orthorhombic Sn2SrO3 [Pcca] | r2SCAN+rVV10 | density 4.59 g/cm³ | energy above competing phases 133 meV/atom | cohesive energy 4.87 eV/atom
monoclinic ScMnO3 [P21/c] | r2SCAN | density 4.70 g/cm³ | energy above competing phases 58 meV/atom | cohesive energy 6.09 eV/atom; vs measured: ScMnO3 (hexagonal, LuMnO3 type, P63cm): density 4.48 g/cm³ (X-ray)
cubic Cu3Gd3Sb4 [I-43d] | r2SCAN | density 8.59 g/cm³ | energy above competing phases -2 meV/atom | cohesive energy 4.22 eV/atom
Pb3GeO5 [P21] | r2SCAN+rVV10 | density 8.63 g/cm³ | energy above competing phases -6 meV/atom | cohesive energy 4.58 eV/atom